First-principles data

crystal, system, theory, remark, "integral reaction energy at this coverage, averaged from zero coverage [eV]"
rearranged OH-terminated amorphous SiO2 after adsorption of 0.7 HCl/nm², "reaction HCl(g) → HCl(surface, split or whole), 1.45 nm² cell", HSE06//r²SCAN+rVV10, "not checked against measurements; a rebuilt layer, which a real surface needn't reach; one patch of a glass that a learned potential made", -0.53
"Ge(100)-(2×1) with each dimer capped by two H, one per atom, plus 1.6 adsorbed O per nm²", "reaction O(g) → O(surface), 1.28 nm² cell", HSE06//r²SCAN+rVV10, "r2SCAN+rVV10 missed its lab check on metals; a rebuilt layer, which a real surface needn't reach", -5.20